Computed values

Compound, Symmetry, System, Theory, Remark, Result
Ru3Co3Ni, "I4mm, tetragonal", biaxially strained by -1.5% in the (001) plane, r²SCAN, -, density of states within about 0.2 eV of the Fermi level 1.008 states/eV per atom; spin polarisation near the Fermi level -13.27 %; largest spin moment on one atom 2.045 μB
KRb3Li4Te4, Fmm2, -, GW (G0W0@r²SCAN), -, computed band gap 3.81 eV
MnRuGe, P63/mmc, -, r²SCAN, doubtful: the cell is unstable against strain in DFT, bulk modulus 173 GPa
AgAlSTe, "I2_12_12_1, orthorhombic", -, PET-OMat-S (machine-learned potential), -, energy of formation -0.53 eV/atom
MgZn2InGaO6, "Pm, monoclinic", -, r²SCAN, -, mean electron mass 0.24 m_e
Ag2TiS3, Cc, -, r²SCAN, -, mean distance from the Ti site to its 4 nearest neighbours 2.290 Å
Ir3Pt2Al5, "P4/mmm, tetragonal", -, OFR2, -, density of states within about 0.2 eV of the Fermi level 0.243 states/eV per atom
CsSr2BiO5, "Immm, orthorhombic", -, r²SCAN, doubtful, hole mass (harmonic mean over directions) 1.894 m_e
MgNi2Si3, "I4/mmm, tetragonal", -, MS1, -, computed band gap 0.00 eV
CsCl-type MnPd, -, biaxially strained by -1% in the (111) plane, r²SCAN+SOC, not the ground state, net moment 2.27 μB/atom
MnPd5Bi, "P4/mmm, tetragonal", parallel spins, GAM, -, largest spin moment on one atom 4.266 μB
NaGaTe2, P-4m2, -, PBEsol, -, onset of strong absorption (10 per μm) 2.250 eV; reflectance at 589 nm 28.27 %; refractive index at 589 nm 3.243; extinction coefficient at 589 nm 0.287; refractive index at 193 nm 1.413; extinction coefficient at 193 nm 2.169
Mg4Pd3Zn, "R-3m, rhombohedral", -, PET-OMat-S (machine-learned potential), -, energy of formation -0.58 eV/atom
Fe3Co2Ni, "C2/m, monoclinic", at 9 gigapascals, AM05, -, density of states within about 0.2 eV of the Fermi level 1.341 states/eV per atom; spin polarisation near the Fermi level 6.33 %; largest spin moment on one atom 2.276 μB
Mg2SbAs3, "Cmc2_1, orthorhombic", at 1.5 gigapascals, PBEsol, -, mean electron mass 0.34 m_e
Zn2Si2AsP2Sb, P1, -, HSE06, doubtful: it includes the strain energy of another functional's geometry, energy of formation -0.23 eV/atom